Calculations on CaY8 in I4/mmm with r2SCAN yield a mean Bader charge on calcium atoms of 1.12 e and a mean Bader charge on yttrium atoms of -0.05 e.
With r2SCAN, we obtain for Ba2TmCu3O7 (Tm-123) in Pmmm a mean Bader charge on barium atoms of 1.55 e, a mean Bader charge on thulium atoms of 2.22 e, a mean Bader charge on copper atoms of 1.12 e and a mean Bader charge on oxygen atoms of -1.24 e.